Calculated properties

Calculations on the Zn(2p) photoemission peak of zinc-blende ZnS (space group #216) (reference: zinc, in space group 194) with r²SCAN yield a binding energy from the valence band top of 1020.94 eV, a binding energy shift of -0.86 eV, an initial state part of the shift of -2.09 eV and a screening part of the shift of 1.23 eV.